First-principles data

[r2SCAN with spin-orbit coupling, self-consistent] Fe5Co4 (I4/mmm): magnetic anisotropy energy density K calculated self-consistently with r²SCAN = 0.34 MJ/m³, self-consistent r2SCAN magnetic anisotropy energy per magnetic atom = 0.024 meV